Simulation summary

Task: estimate the RPBE on rescaled r2SCAN geometries result for a self-supporting film (orientation (110), thickness 1.21 nm) of NiAl [Pm-3m, No. 221] (6-atomic-layer slab, ordered N adsorption on the top side at a coverage of 8.6 × 10¹⁴ atoms/cm²) (remark: this method missed its lab check on elements' work functions).
Answer: average work function of the top and bottom surfaces 5.14 eV

Q: What does r2SCAN+rVV10 give for a full inhibitor layer of acetone (bound by acetone → C3H5O* + ½ H2) on bare Ru(0001) (1.57 nm² cell, 4.4 molecules per nm²)?
A: The E_vac − EF is 3.14 eV.

Task: estimate the rev-vdW-DF2 result for Mo(321) slab with a BH adsorbate layer (surface cell area 1.11 nm²).
Answer: work function at a coverage of 8.1 per nm² 4.71 eV, Δq_Bader per adsorbate (mean, negative for electron gain) at 8.1 nm⁻² -0.51 e, work function at a coverage of 10.8 per nm² 4.97 eV, Δq_Bader per adsorbate (mean, negative for electron gain) at 10.8 nm⁻² -0.49 e, work function at a coverage of 13.5 per nm² 4.78 eV and Δq_Bader per adsorbate (mean, negative for electron gain) at 13.5 nm⁻² -0.42 e

Q: What does rev-vdW-DF2 give for W(110) slab with a N(CH3)3 adsorbate layer (surface cell area 1.14 nm²)?
A: The work function at a coverage of 0.9 per nm² is 4.00 eV, the Δq_Bader per adsorbate (mean, negative for electron gain) at 0.9 nm⁻² is -0.01 e, the work function at a coverage of 1.8 per nm² is 3.34 eV, the Δq_Bader per adsorbate (mean, negative for electron gain) at 1.8 nm⁻² is -0.04 e, the work function at a coverage of 2.6 per nm² is 2.88 eV and the Δq_Bader per adsorbate (mean, negative for electron gain) at 2.6 nm⁻² is -0.07 e.

Q: What does DFT (r2SCAN) give for a self-supporting film (orientation (110), thickness 1.8 nm) of TiN [Fm-3m, No. 225] (12 monolayers) (remark: this method missed its lab check on elements' work functions; magnetic here, unlike the bulk, perhaps spuriously)?
A: The WF is 2.98 eV.

Q: What does PBEsol on rescaled r2SCAN geometries give for a self-supporting film (orientation (100), thickness 0.72 nm) of Cu [Fm-3m, No. 225] (4 monolayers) (remark: this method missed its lab check on elements' work functions)?
A: The WF is 4.65 eV.

Task: estimate the rev-vdW-DF2 result for (10-11)-oriented, silicon-terminated hexagonal MoSi2 with an atomic oxygen overlayer (surface cell area 1.07 nm²) (remark: the surface itself rearranges).
Answer: work function at a coverage of 11.2 per nm² 5.92 eV, Δq_Bader per adsorbate (mean, negative for electron gain) at 11.2 nm⁻² -1.55 e, work function at a coverage of 13.1 per nm² 5.91 eV, Δq_Bader per adsorbate (mean, negative for electron gain) at 13.1 nm⁻² -1.55 e, work function at a coverage of 15.0 per nm² 5.76 eV and Δq_Bader per adsorbate (mean, negative for electron gain) at 15.0 nm⁻² -1.54 e

Q: What does RPBE on rescaled r2SCAN geometries give for a free-standing 0.57 nm diameter [111] nanowire of Ir [Fm-3m] (12 atoms per repeat) (remark: this method missed its lab check on elements' work functions)?
A: The WF is 4.89 eV.

Task: estimate the RPBE//r2SCAN+rVV10 result for Br-covered Al(111) at a coverage of 14.5 Br atoms/nm², starting from the clean surface (0.83 nm² surface cell) (remark: a rebuilt layer, which a real surface needn't reach; r2SCAN+rVV10 missed its lab check on level shifts).
Answer: φ 5.74 eV and shift in work function (ΔΦ) caused by the surface modification 1.72 eV